Q: What does the RPA on formation and cohesion (on r2SCAN's orbitals) give for C3N4 (P63/m)?
A: The cohesive energy by the RPA is 5.18 eV per atom and the formation energy by the RPA is 0.59 eV per atom.